## 4H-SiC(0001), with one OH on each top Si atom, ordered monolayer of the silanetriol C11H27NO3Si (O-H* + R-Si(OH)3 → O-Si(OH)2R* + H2O, R = 11-aminoundecyl), 4.88 molecules/nm², 2 per cell
optB88-vdW on rev-vdW-DF2 geometries results
remark: not checked against measurements; on the hexagonally stacked one of this polytype's two terraces; the silanes aren't cross-linked
reaction energy per molecule (from the uncoated surface and the gas, negative if favourable): -1.29 eV

## Fe_5/NH-TiN(111) (full NH layer on the next N sites), no reaction with the surface
r2SCAN+rVV10 results
remark: this method missed its lab check; rests on an intact structure that is metastable against reacting with the surface; its magnetic state differs between methods; an idealized termination; the flat form isn't level
energy of the heaped or upright form less the flat-lying form: -2.35 eV

## missing oxygen atom with 2 added hydrogen atoms near the GaN(0001)/Al2O3 interface, Al2O3/GaN interface #1 (Ga-polar, (0001)), 0.8 Å on the amorphous Al2O3 side
HISS results
remark: one site in one model; not checked against measurements
binding energy (positive if bound) relative to 2 free H atoms (charge +1 before and after): 3.54 eV
binding energy (positive if bound) relative to 2 free H atoms (charge 0 before and after): 4.79 eV
binding energy (positive if bound) relative to 2 free H atoms (Fermi level at the CBM of GaN): 4.79 eV

## Si3H8* dissociation into SiH3SiHSiH3* and H* on Si-terminated Mo3Si(110) with 5.9 preadsorbed I atoms per nm², surface cell area 1.35 nm²
r2SCAN+rVV10//rev-vdW-DF2 results
remark: the same calculation in rev-vdW-DF2 missed its lab check on clean surfaces' barriers; an adsorbate has partly split; the layer rearranges into a higher form than its reference, and a lower one may exist
reverse activation barrier from the separately adsorbed products: 0.36 eV

## sapphire (Al2O3), Ag dopant on an Al site, net magnetization 2 μB (q = 0), 1 μB (q = -1)
HSE06 + one-dimensional multiphonon theory results
remark: the carrier changes its orbital on the way; other routes probably dominate; depends on where the coupling is taken; such values missed their lab check badly, and real capture can be far faster
direct multiphonon capture cross-section at 300 K (hole capture at charge -1): 1e-22 cm²
direct multiphonon capture cross-section at 150 K (hole capture at charge -1): 6.2e-23 cm²
direct multiphonon capture cross-section at 450 K (hole capture at charge -1): 3.2e-22 cm²
direct multiphonon capture coefficient at 300 K (hole capture at charge -1): 8.2e-16 cm³/s
activation energy of the capture cross-section near 300 K (hole capture at charge -1): 0.05 eV

## the reaction CH3CH2OH* → CH3CHOH* + H* on Ir(111) precovered with 1.9 (EtCp) per nm², 1.61 nm² cell
optB88-vdW//rev-vdW-DF2 results
remark: not checked against measurements
reaction energy (each species adsorbed separately): 0.05 eV

## polar orthorhombic (Pca21) Hf0.5Zr0.5O2 with Ca on 6.25% of the cation sites and compensating vacancies on 3.12% of the O sites, clamped to the polar phase's (001) plane at +2% biaxial strain, in its own lowest orientation, one quasi-random Hf15Zr15Ca2O62 cell
HSE06 on r2SCAN+rVV10 geometries results
remark: not checked against measurements
energy relative to the polar Pca21 film: -16.1 meV per formula unit

## zincblende GaAs, Ti at an interstitial site, charge +1, spin 3/2, about Td symmetry, nucleus: Ga with 4 As at 2.45 to 2.46 Å, 6.21 Å from the atom with the most spin, mean of 12 alike
HSE results
remark: the isotropic part lacks core polarization
principal ⁶⁹Ga hyperfine value (smallest in size): 2.32 MHz
principal ⁶⁹Ga hyperfine value (middle in size): 2.43 MHz
principal ⁶⁹Ga hyperfine value (largest in size): 2.70 MHz

## cubic Rh (Fm-3m, No. 225), pure shear stress on the (110) plane in the [1-10] direction
r²SCAN results
remark: run without spin, though a magnetic state lies lower at the highest stress; past the first instability in r2SCAN
true shear stress (at 17.5% shear strain): 17.8 GPa
true shear stress (at 21% shear strain): 19.2 GPa
true shear stress (at 22.5% shear strain): 19.3 GPa
true shear stress (at 24.5% shear strain): 19.1 GPa
true shear stress (at 28% shear strain): 16.3 GPa

## bare Co(0001), Mo atom (in C5MoO5; bonded to 5 C, and to 3 Co of the surface) of the adsorbed product of the step Mo(CO)6 → Mo(CO)5* + CO*, coverage 1.19 per nm²
PBEsol ΔSCF on r2SCAN+rVV10 geometries results
remark: not checked against measurements; the product may have lower forms; less sure for a transition metal in a compound
core-level Mo 3d5/2 binding-energy shift (relative to Mo bonded to 6 C in gaseous hexacarbonylmolybdenum, after adding the adsorbate-free surface's work function): -2.07 eV

## the aqueous conversion of [Ce(C2O4)(H2O)7]⁺ (capped square antiprismatic, doublet, ligand bound by 2 carboxyl O) to [Ce(C2O4)(H2O)5]⁺ (capped trigonal prismatic, doublet, ligand bound by 2 carboxyl O), balanced by liquid water; ligand, in any protonation state: oxalate
LC-ωPBE-D3(BJ)/SMD//B3LYP-D4 with no outer waters results
remark: not checked against measurements
standard Gibbs energy change at 25 °C: -8.8 kJ/mol

## pre-reaction complex of the gas-phase oxidative addition RhH(CO)3 + H2S → RhH2(SH)(CO)3, singlet state
ωB97X-D3(BJ) results
entropy at 298 K and 1 bar relative to the separated reactants: -141.7 J/(mol K)
total Hirshfeld charge on the first reactant's atoms: -0.15 e

## non-crystalline In–Ga–Zn oxide with [In]:[Ga]:[Zn] = 1:2:1, In atom (with a share of the trapped electrons; neighbours O at 2.11, 2.25, 2.40 and 2.42 Å; nearest metal Ga at 2.63 Å; 1.39 Å from the defect) at an O vacancy with one H 3.9 Å away (charge -1; as H on metal; the missing O was bonded to 1 In and 2 Ga; the metals nearest to the vacant site are In at 1.4 Å, Ga at 1.7 Å, Zn at 2.2 Å, Ga at 2.8 Å and Zn at 3.6 Å)
r²SCAN results
remark: a learned potential made the glass; metals trap two of the electrons, and in HSE06 such forms are almost never as stable as charge +1
gain of s electrons in the atom's sphere (relative to the same atom without the defect): 0.21

## parallel bilayer of H-WTe2 on SnS2 sliding from AbC AbA to AbC BcB stacking, stacking listed bottom to top, anions in uppercase, layers strained to a common in-plane lattice constant
r2SCAN+rVV10 results
remark: not checked against measurements; rough, as the gap is nearly or fully closed
peak interlayer shear stress (out of AbC BcB stacking): 478 MPa

## amorphous Ga-Zn oxide (Ga:Zn = 5:1), O atom (bonded to 2 Ga and 1 Zn; 2.89 Å from the defect) at interstitial H (charge -1; as H on metal; nearest metals Ga at 1.5 Å, Ga at 2.7 Å, Ga at 2.8 Å, Ga at 3.2 Å and Zn at 3.4 Å)
LAK on r2SCAN geometries results
remark: such values missed their lab check; a learned potential made the glass; usually not the lowest form at this charge
quadrupole coupling C_Q of ¹⁷O: 5.20 MHz

## amorphous InZnO_x (In/Zn = 2/1), defect-free quenched configuration #6
r2SCAN ΔSCF results
remark: such values missed their lab check; a learned potential made the glass
change in the mean binding-energy difference O 1s less In 3d (relative to crystalline In2O3): -0.11 eV
change in the mean binding-energy difference O 1s less Zn 2p (relative to crystalline ZnO): -0.50 eV